* tetragonal Al3P2As (space group I-4m2): PBE0 theoretical VBM–CBM gap 2.88 eV